Calculated properties

| Compound | Symmetry | Functional | Incompressibility [GPa] |
|---|---|---|---|
| Ti<sub>4</sub>AlN<sub>2</sub>S | #187 | HSE12s | 187 |
| InB<sub>3</sub>N<sub>3</sub>As | #156 | DFT-PBEsol | 56 |
| MgLaNi<sub>2</sub>As<sub>2</sub> | #164 | DFT-PBEsol | 113 |
| CaZnP | #12 | PET-MAD-S 1.6+D3(BJ) (machine-learned potential) | 61 |
| GaAl<sub>2</sub>P<sub>2</sub>As | #119 | DFT-PBEsol | 81 |
| TiVNb2N2 | Imm2 | PET-OMAD-S (machine-learned potential) | 202 |
| Sc<sub>2</sub>GaN<sub>3</sub> | #164 | PET-OMAD-S (machine-learned potential) | 206 |
| ZrIr<sub>2</sub>Ga | #123 | DFT-HSE06 | 231 |
| KNa<sub>4</sub>CuO<sub>2</sub>Se | #123 | N12 | 36 |
| Mg3Ni2Pd4Sb3 | Imm2 | MACE-MPA-0 (machine-learned potential) | 106 |
| tetragonal Au1 Mg1 N1 Ni2 | #123 | PET-OMat-S (machine-learned potential) | 147 |
| Cs<sub>4</sub>Na<sub>4</sub>PoTe<sub>3</sub> | #107 | DFT-PBEsol | 16 |